Simulation summary

* K2Fe2NpO6 (space group Cm): r²SCAN+U Fe-site μ$_{spin}$ magnitude (incl. SOC) 3.46 μ_B, Np-site μ$_{spin}$ magnitude (incl. SOC) 1.05 μ_B
* InBeRbBr$_4$ (space group P2$_1$/m, no. 11): r²SCAN+rVV10 VB1–VB2 splitting 0.00 eV
* Ba2SnAs2 (space group P4/mbm): r²SCAN+rVV10 EFG V$_{zz}$ (Ba) -4.08 ×10²¹ V/m², (V$_{xx}$ − V$_{yy}$)/V$_{zz}$ at the Ba site 0.75, size of the Ba NMR quadrupolar coupling C$_Q$ 23.3 MHz, highest NQR transition frequency for Ba 12.7 MHz, EFG V$_{zz}$ (Sn) -37.8 ×10²¹ V/m², (V$_{xx}$ − V$_{yy}$)/V$_{zz}$ at the Sn site 0.00
* RhNb (space group Pmma, no. 51): r2SCAN meta-GGA magnetic moment per atom 0.0 μ_B/atom
* U$_2$MnRb$_2$S$_6$ (space group C2/m, no. 12): r²SCAN+rVV10 minimum Mn–S interatomic distance 2.62 Å, minimum U–S interatomic distance 2.70 Å, minimum Rb–S interatomic distance 3.30 Å
* RbPb3Cl7 (space group C2/m): r²SCAN+rVV10 shifted to the HSE06 gap direct-transition absorption onset at α = 1 × 10⁴ cm⁻¹ 4.30 eV, computed optical absorption onset relative to E$_g$ 0.26 eV, direct-transition absorption onset at α = 10 × 10⁴ cm⁻¹ 4.48 eV, optical absorption coefficient for vertical transitions at a wavelength of 589 nm 0.00 per μm, ideal solar cell efficiency for a 0.5 μm thick absorber with direct absorption only 0.0 %
* YMn2Ga5 (space group I4/mmm): r2SCAN meta-GGA cell volume per atom 17 Å³ per atom
* EuB$_3$O$_6$ (space group C2/c, no. 15): r2SCAN meta-GGA minimum B–O interatomic distance 1.33 Å, minimum Eu–O interatomic distance 2.35 Å
* Al$_2$GeS$_4$ (space group C2/m, no. 12): r2SCAN meta-GGA hole effective mass at 10° from the a axis 0.18 m_0, hole mass along the b-axis 0.22 m_0, hole eff. mass (10° from ab-plane normal) 1.4 m_0
* AuPd$_6$Zr (space group P4/mmm, no. 123): r2SCAN meta-GGA shear modulus G 58.5 GPa, modulus of elasticity 158 GPa, Poisson's ratio 0.35, calculated density 12.2 g/cc, inverse volume compressibility 179 GPa, universal elastic anisotropy index 1.3
* RuHgAg$_2$F$_8$ (space group P2/m, no. 10): r2SCAN meta-GGA T$_N$ 4.6 K, T$_{MF}$ 6.9 K, Curie–Weiss temperature -1.2 K, magnon band width 2.5 meV, maximum spin wave speed c$_{max}$ 1.1 km s⁻¹, min. magnon speed 0.40 km s⁻¹
* TiO$_5$S (space group Pnma, no. 62): r2SCAN meta-GGA VB1–VB2 splitting 0.00 eV
* La4Zr3O12 (space group P1): r2SCAN meta-GGA number of 2p electrons per oxygen atom in filled states 4.8, oxygen 2p band centre (filled states only, valence band top at zero) -1.58 eV
* AlCdCe$_3$S$_7$ (space group P6$_3$, no. 173): HSE06 hybrid DFT computed min. direct gap 3.38 eV
* SrCaMgAs2 (space group Cmc21): r²SCAN+rVV10 electron density-of-states effective mass 0.47 m_0, N$_c$ at 300 K 8.1e+18 cm⁻³, CB1–CB2 separation 1.19 eV, effective mass of holes 0.45 m_0, density of states effective mass of holes 0.61 m_0, hole effective density of states (Nv) at 300 K 1.2e+19 cm⁻³
* Au$_4$Sr$_3$Si$_4$ (space group Immm, no. 71): r2SCAN meta-GGA hyperbolic bandwidth 0.35 eV, average interband ε₂ between 800 and 2500 nm 28